compound	method	remark	result
P42/mnm MgF2(100) on Cmce LaOS(201)	r²SCAN+rVV10	-	work of interfacial separation 0.802 J m-2; shortest film–substrate distance 1.93 Å; interface dipole 0.898 eV
Zn(0001) (P6₃/mmc)/GaP(111)B (F-43m) junction	r²SCAN+rVV10	this method failed a lab check: work of separation	work of interfacial separation 1.41 J m-2